Simulation summary

3-hexyne adsorbed on Co(0001), with a full layer of H in fcc hollows, coverage 1.19 per nm², intact; r2SCAN+rVV10 (remark: at best metastable, as a reacted form is lower in r2SCAN+rVV10); shortest bond from adsorbate C to surface Co 1.94 Å; largest change in C-C bond length on adsorption 0.154 Å
CH3CH(CH3)NCH(ads) on CoAl(110) with Al/Co termination; rev-vdW-DF2; shortest bond from adsorbate C to surface Co 1.90 Å; shortest bond from adsorbate C to surface Al 2.44 Å; shortest bond from adsorbate N to surface Al 1.95 Å; shortest bond from adsorbate N to surface Co 2.03 Å; longest C-N bond length within the adsorbate 1.49 Å; longest C-C bond length within the adsorbate 1.53 Å